Calculated properties

At the PBEsol on rescaled r2SCAN geometries level, H trapped at a vacancy of Ta in TaN (space group P-62m) (the lowest of the inequivalent Ta sites, H next to 3 Ta and 6 N) (remark: not checked against measurements) shows a binding energy Eb between the vacancy and the H interstitial (zero-point vibrations omitted, positive if binding is favourable) of 1.25 eV and a vacancy trap binding energy for the hydrogen interstitial (attraction positive, r2SCAN ZPVE included) of 1.25 eV.

At the PBEsol on rescaled r2SCAN geometries level, one hydrogen atom captured by a single vacancy in Ta (space group Im-3m, #229) (H next to 5 Ta) shows a binding energy Eb between the vacancy and the H interstitial (zero-point vibrations omitted, positive if binding is favourable) of 0.35 eV and a vacancy trap binding energy for the hydrogen interstitial (attraction positive, r2SCAN ZPVE included) of 0.44 eV.